Computed values

crystal	case	method	remark	defect-induced C 1s core-level binding energy shift (initial-state approximation, mean of 3 atoms at 1.6 Å from the defect centre) [eV]	defect-induced Si 2p core-level binding energy shift (initial-state approximation, mean of 3 atoms at 2.9 Å from the defect centre) [eV]	defect-induced C 1s core-level binding-energy shift without final-state effects, for an individual atom 3.0 Å from the defect centre [eV]	defect-induced Si 2p core-level binding energy shift (initial-state approximation, mean of 6 atoms at 3.0 Å from the defect centre) [eV]	defect-induced O 1s core-level binding energy shift (initial-state approximation, mean of 3 atoms at 3.5 Å from the defect centre) [eV]
SiO₂ on the {0001} faces of 4H-SiC (structural model 4)	C dangling bond (backed by three C, a C on a Si site of the top layer) with N in place of the C (charge 0; 0.9 Å into the 4H-SiC from the interface at the Si face (0001) of 4H-SiC; nearest its centre are N at 0.0 Å, C at 1.6 Å and C at 1.6 Å) in a stack	PBEsol on HSE06 geometries	atoms' shifts narrowly missed their lab check; one small model of the interface	0.70	-0.02	0.02	0.10	-0.01